DFT results

r²SCAN predicts that TlSc2PuO8 (space group Cmmm) has a magnitude of m_s(Pu) with SOC of 1.07 Bohr magnetons.